Simulation summary

Q: What does WC give for a film, in (0001) orientation, of metallic silver (about 7 Å thick, with Cu for the outermost Ag) (remark: doubtful)?
A: The average DOS within approximately ±0.2 eV of the Fermi level is 0.371 states/eV per atom.